NbRh (P4/mmm), In_Nb defect, 1 in 16 by r²SCAN => density of states within about 0.4 eV of the Fermi level 0.794 states/eV per atom
Mg₆NiO₈ (Fm3̄m) by DD-r²SCANH => computed widest gap near the Fermi level 4.376 eV, computed gap between filled and empty levels 4.376 eV
ZrSi₂ (C2/c), Zn_Si defect (next to 2 Si and 6 Zr), 1 in 20 by DFT-LDA (remark: doubtful: it includes the strain energy of another functional's geometry) => substitution energy 0.38 eV
ordered MoGe₀.₅Si₁.₅ (P4mm) by rev-vdW-DF2 (remark: doubtful: it includes the strain energy of another functional's geometry) => formation energy -0.37 eV per atom
Sr₄HgPb₂ (R3̄m), (112̄0) surface, 8.5 Å film by r²SCAN => electron affinity 2.92 eV
Sc₂C (R3̄m), Scᵢ⁰ defect, 36-atom cell, Sc-rich by r²SCAN => formation energy 3.68 eV
ordered CaMg₅Al₀.₅Ga₁.₅ (C2) by HSE03 => volume 23.5 Å³ per atom
ScNbCo₂Sb₂ (Pmn2₁), (1 1 0) surface, 11.3 Å film by r²SCAN => ionization potential 3.91 eV
Ca2RhZn3 (P63/mmc) by GGA-PBEsol => bulk modulus 71 GPa
famatinite-type Cu₃SbSe₄, As_Cu defect (site 1 of 2), 1 in 12 by DFT-LDA (remark: doubtful: it includes the strain energy of another functional's geometry) => substitution energy 1.06 eV
orthorhombic CaVO3 (Pnma) by r²SCAN => density of states within about 0.4 eV of the Fermi level 0.403 states/eV per atom
Rb₂ZrBr₆, thin film exposing the (111) face, about 12 Å thick (on the ordered crystal's own axes) by PBEsol+SOC => ionization potential 6.23 eV
SrPtCuAl₅ (Imm2), (0 1 0) surface, 14.6 Å film by r²SCAN => density of states within about 0.2 eV of the Fermi level 0.292 states/eV per atom
Ti3VC2N2 (Cm), (010) surface, 7.4 Å film by BEEF-vdW => work function 3.81 eV
La₂Cu₃Ga₆ (P31m), V_Ga⁰ defect (3-fold site), 33-atom cell, from the pure elements by HSE (remark: doubtful: it includes the strain energy of another functional's geometry) => formation energy 1.87 eV
TiVC (I4₁md), (1 1 0) surface, 8.5 Å film by vdW-DF-cx => work function 3.88 eV
Cu2Sb3 (R-3c), (10-11) surface, 5.6 Å film by HSE => work function 4.62 eV
Mg6Pd2Zn (P-3m1), (11-20) surface, 9.2 Å film by r²SCAN => computed band gap 0.00 eV
Nb₃V (Fm3̄m) by TM => density of states within about 0.4 eV of the Fermi level 1.550 states/eV per atom
IrB₂ (Pmmn), (1 0 0) surface, 7.8 Å film by r²SCAN => density of states within about 0.2 eV of the Fermi level 0.219 states/eV per atom
Cu₂AgInTiSe₄ (P4̄2m) by rMS-RPBEl => volume 25.8 Å³ per atom
TiAl2 (Pmmn), (100) surface, 7.7 Å film by DFT-LDA (remark: doubtful: it includes the strain energy of another functional's geometry) => surface energy 1.72 J/m²
AgCu₅ (P4/mmm), (1 1 0) surface, 7.5 Å film by GGA-PBEsol (remark: doubtful) => density of states within about 0.2 eV of the Fermi level 0.368 states/eV per atom
hexagonal Ta₂N (P3̄1m), Cr_Ta defect, 1 in 18 by GGA-PBEsol => substitution energy 1.37 eV
NaAuPbTe₂ (P1̄), Sr_Pb defect, 1 in 6 by r²SCAN => computed widest gap near the Fermi level 1.499 eV, computed gap between filled and empty levels 1.499 eV
ScMoO₂ (R3̄m), (112̄0) surface, 4.5 Å film by HSE (remark: doubtful: a missing or small moment may come from starting with too little spin, or none) => computed band gap 0.00 eV
ordered Hf₀.₅Zr₁.₅Se₃ (R3) by r²SCAN => volume 23.6 Å³ per atom
chalcopyrite CuInS2 (I-42d), Cr substituting for In, 1 in 8 by HSE => computed widest gap near the Fermi level 0.577 eV, computed gap between filled and empty levels 0.000 eV, net spin moment of the cell 3 μB, largest spin moment on one atom 3.265 μB [measured: undoped CuInS2 (chalcopyrite, I-42d): band gap = 1.53 eV]
Ti₅MnRh₄ (P4/mmm), (1 0 1) surface, 5.8 Å film by HSE03 => density of states within about 0.2 eV of the Fermi level 0.647 states/eV per atom
MgHfTi₂O₇ (C2), Liᵢ⁰ defect, 33-atom cell by GGA-PBEsol => net spin moment of the cell 1 μB, largest spin moment on one atom 0.281 μB
SrIr₂As₂ (I4/mmm), Si_As defect, 1 in 10 by HSE => substitution energy -0.52 eV
ZrAgAl (I4mm) by GGA-PBEsol => lowest optical phonon at the zone centre (negative if imaginary) 120.8 cm⁻¹